Formula	Symmetry	Functional	Heat of formation [eV per atom]
monoclinic Y4CAs	C2/c	r²SCAN+rVV10	-0.73
FrPu2F8	C2/m	DFT-r2SCAN	-3.88
monoclinic Pd2Au2Zn7	C2/m	DFT-r2SCAN	-0.25
Sc3BiP2	P63/mmc	DFT-r2SCAN	-1.41
monoclinic Ag2Zn3Al2	C2/m	DFT-r2SCAN	0.03
tetragonal TaAgAl2	P4/mmm	DFT-r2SCAN	-0.13
monoclinic Pt8Zn2Al	C2/m	DFT-r2SCAN	-0.46
Tl3Pu2Br8	C2/m	r²SCAN+U	-1.49
rhombohedral Rh2AuSi4	R-3m	DFT-r2SCAN	-0.38
orthorhombic Sc3Cu3Ga8	Immm	DFT-r2SCAN	-0.45
Sr2Pa2O5Se2	I4/mmm	DFT-r2SCAN	-3.26
hexagonal Sr5Sb3Br	P63/mcm	r²SCAN+rVV10	-1.52
tetragonal ZrCo4Si2	P42/mnm	DFT-r2SCAN	-0.48
monoclinic Fe2Ni2Ir5	C2/m	DFT-r2SCAN	-0.03
hexagonal MgCu5	P-62m	DFT-r2SCAN	-0.01
tetragonal VZn8	I4/mmm	DFT-r2SCAN	0.01
monoclinic VCr4Ga	C2/m	DFT-r2SCAN	-0.06
tetragonal FeGa2Se4	P-42m	DFT-r2SCAN	-0.62
Ag4AuF	P4/mmm	DFT-r2SCAN	-0.43
rhombohedral Na3Ag3P2	R-3m	DFT-r2SCAN	-0.31
orthorhombic Zr3Ir2Zn	Pmma	DFT-r2SCAN	-0.72
Ni9AlB8	Cmcm	DFT-r2SCAN	-0.28
YMg2Pd4Zn	R-3m	DFT-r2SCAN	-0.69
monoclinic Cs2K3TlBr6	C2/m	r²SCAN+rVV10	-1.80